Simulation summary

Formula & Symmetry & Case & Method & Magnetic moment on the Sb atom [μB] & Relaxation volume ΔV$_{rel}$ [Å³] & Minimum Sb-Ti distance [Å] & Minimum Sb-Al distance [Å] \\
\hline
Ti$_2$AlN & P6$_3$/mmc & one extra Sb atom, on an Al site, having kicked out the Al atom & DFT (r2SCAN) & 0 & 15.1 & 2.81 & 3.06 \\